Computed values

crystal & space group & system & method & remark & result \\
\hline
intermetallic Ba$_2$RhAuGa & P4/nmm & Au-197 Mossbauer data & r2SCAN & - & Au Mössbauer ΔE$_Q$ -0.24 mm/s; V$_{zz}$ at the Au nucleus -2.24 ×10²¹ V/m²; Au quadrupolar asymmetry parameter η$_Q$ 0.00 \\
amorphous Nb$_{0.8}$Ti$_{0.2}$O$_{2.4}$–WS$_2$ monolayer interface & - & - & r²SCAN with hybrid band edges & a learned potential made the glass; this method failed its lab check & barrier height for electrons going from WS$_2$ to Nb$_{0.8}$Ti$_{0.2}$O$_{2.4}$ -0.155 eV; barrier height for holes going from WS$_2$ to Nb$_{0.8}$Ti$_{0.2}$O$_{2.4}$ 2.971 eV \\
Mg$_5$MnSb$_4$ (magnesium manganese antimonide) & P3m1 & - & r²SCAN+rVV10 & - & vibrational free energy at 200 K 0.0 meV/atom \\
ScHf2Zn & I4/mmm & - & r2SCAN & - & C11 161 GPa; C12 46.4 GPa; C13 73.3 GPa; C33 132 GPa; C44 85.7 GPa; C66 66.4 GPa \\
intermetallic La$_2$AgAu & Pmn2$_1$ & - & r2SCAN & - & V$_{zz}$ at the Au nucleus -15.4 ×10²¹ V/m²; Au quadrupolar asymmetry parameter η$_Q$ 0.66; absolute value of eQV_zz/h at the gold nucleus 203 MHz; highest nuclear quadrupole resonance frequency of gold 109 MHz \\
Ni2Pt & Cmcm & - & r²SCAN + SOC & - & magnetocrystalline anisotropy K 4.48 MJ/m³; E$_{MAE}$ 0.52 meV per magnetic atom; μ₀H_a 18 T; magnetic hardness parameter κ 3.76; BH_max limit 79 kJ/m³ \\
Pt$_6$In$_5$B$_2$ (platinum indium boride) & P$\bar{6}$2m & - & r2SCAN & - & V$_{zz}$ at the Pt nucleus 13.3 ×10²¹ V/m²; Pt quadrupolar asymmetry parameter η$_Q$ 0.99 \\
TiFeGe & Pnma & - & r²SCAN + SOC & - & orbital magnetic moment of titanium with spins along the b axis -0.025 μ_B; orbital magnetic moment of iron with spins along the b axis 0.064 μ_B; Ti orbital moment for magnetization along the a axis -0.021 μ_B; Fe orbital moment for magnetization along the a axis 0.062 μ_B \\
PoO$_2$ & Fm$\bar{3}$m & O interstitial (O$_\text{i}$), at the defect's most favorable μ limit & r²SCAN with HSE06 band edges & further charges may be stable & formation energy for E$_F$ in the middle of the band gap 1.12 eV \\
pyrochlore La$_2$Hf$_2$O$_7$ & Fd$\bar{3}$m & N on the O site (NO), Wyckoff position 8a at (0.12, 0.12, 0.12), chemical potentials most favourable to the defect & r²SCAN with HSE06 band edges & - & formation energy in the +2 charge state with the Fermi level at the valence band maximum -0.24 eV; formation energy in the 0 charge state with the Fermi level at the valence band maximum 2.57 eV \\
Ba2AlGeP & P21/m & - & r²SCAN+rVV10 and r²SCAN & - & electron polaron effective mass 0.56 m_0 \\
Sr$_2$CaS$_3$ (strontium calcium sulfide) & P$\bar{3}$m1 & p-type transport & r²SCAN + SOC & - & maximum power factor per unit relaxation time (PF/τ) at 600 K 29 ×10¹⁰ W/(m K² s); maximum power factor per unit relaxation time (PF/τ) at 900 K 48 ×10¹⁰ W/(m K² s) \\
intermetallic Eu$_2$PdAuIn$_4$ & Amm2 & - & r2SCAN & - & V$_{zz}$ at the Au nucleus -8.39 ×10²¹ V/m²; Au quadrupolar asymmetry parameter η$_Q$ 0.27 \\
IrAsP & P2$_1$/c & Ir-193 Mossbauer data & r2SCAN & - & Ir Mössbauer ΔE$_Q$ 3.38 mm/s; V$_{zz}$ at the Ir nucleus 20.6 ×10²¹ V/m²; Ir quadrupolar asymmetry parameter η$_Q$ 0.65 \\
sulvanite-type Cu$_3$VSe$_4$ & - & - & GW (G₀W₀@r²SCAN) & - & computed energy gap 1.64 eV \\
intermetallic Ag$_3$Au & I4/mmm & Au-197 Mossbauer data & r2SCAN & - & Au Mössbauer ΔE$_Q$ 0.02 mm/s \\
intermetallic V$_3$Cr$_2$Ga$_2$ & C2/m & - & r²SCAN + SOC & - & magnetocrystalline anisotropy K 0.068 MJ/m³; E$_{MAE}$ 0.0080 meV per magnetic atom \\
Ca2Mn2As2N & I4/mmm & - & r²SCAN + SOC & - & magnetocrystalline anisotropy K -0.42 MJ/m³; E$_{MAE}$ -0.17 meV per magnetic atom \\
tetragonal LaOCl & - & r²SCAN-relaxed geometry & G₀W₀@PBE & - & computed smallest valence-to-conduction band separation at the same k-point 6.33 eV \\
AcSF & P4/nmm & Ce on the Ac site (CeAc), at the defect's most favorable μ limit & r²SCAN with HSE06 band edges & - & formation energy for E$_F$ in the middle of the band gap 0.15 eV \\
intermetallic Ba$_3$Ir$_2$Zn$_7$ & I4/mmm & - & r2SCAN & - & V$_{zz}$ at the Ir nucleus 14.6 ×10²¹ V/m²; Ir quadrupolar asymmetry parameter η$_Q$ 0.00; absolute value of eQV_zz/h at the iridium nucleus 288 MHz; highest nuclear quadrupole resonance frequency of iridium 144 MHz \\
Pd$_2$VTe$_6$ (palladium vanadium telluride) & C2/m & - & r²SCAN+rVV10 & - & electronic DOS at the Fermi energy 0.36 per eV per atom \\
Li$_4$PtIrO$_6$ (lithium platinum iridium oxide) & C2 & - & r2SCAN & - & computed SOC-corrected band gap 0.51 eV \\
SrVAsO$_6$ & P$\bar{3}$1c & - & r²SCAN + SOC & The holes are so heavy that they may hop rather than move in bands, which the calculation assumes & undoped electrical conductivity over relaxation time at 900 K 8.1e-05 ×10¹⁸ per Ω m s \\